amorphous HfO₂ with 6.7 OH per 100 Å² of surface, reaction ZrCp(NMe2)3 → Zr(C5H5)(NMe2)2* + NMe2* (ZrCp(NMe2)3 = (cyclopentadienyl)tris(dimethylamido)zirconium), 1.19 nm² surface unit cell
functional: r2SCAN+rVV10
remark: one patch of a glass that a learned potential made; the saddle may be that of another motion
Zr–O separation at the saddle point for the bond that forms: 2.26 Å
N–Hf separation at the saddle point for the bond that forms: 2.13 Å
Zr–N separation at the saddle point for the bond that breaks: 4.05 Å
lower limit on the imaginary-mode wavenumber at the TS: 98 cm^-1

hydroxylated (101) surface of α-cristobalite SiO₂, 4.9 OH nm⁻², all single silanols, reaction O-Zr(NMe2)3* + H2O → O-Zr(NMe2)2(OH)* + HNMe2 (co-reactant's ligand exchange; following O-H* + Zr(NMe2)4 → O-Zr(NMe2)3* + HNMe2; the grafted Zr is bonded to one O and one OH of the surface), surface cell area 1.63 nm²
functional: r2SCAN+rVV10
remark: other bonds change too; the starting surface has a lower form
R(Zr-O) in the transition-state geometry, new bond: 2.21 Å
R(H-O) in the transition-state geometry, new bond: 1.46 Å
R(H-N) in the transition-state geometry, new bond: 1.31 Å
R(O-H) in the transition-state geometry, shorter of the two bonds broken: 1.04 Å
R(O-H) in the transition-state geometry, longer of the two bonds broken: 1.19 Å
R(Zr-N) in the transition-state geometry, bond broken: 2.19 Å